Formula; Symmetry; System; Theory; Result
Ag2CuSbS4; #121; -; DFT-HSE06; calculated bandgap energy 1.0 eV
HfTiS3Se; #8; -; HSE06+D3(BJ); V/N 20 A^3/atom
ZrPtPdZn; #216; -; SevenNet-0 (machine-learned potential); formation energy from the elements -0.8 eV atom⁻¹
Sn2Ge3C; #156; (10-10) in-plane biaxial strain of +1.2%; MACE-MPA-0 (machine-learned potential); V/N 23 A^3/atom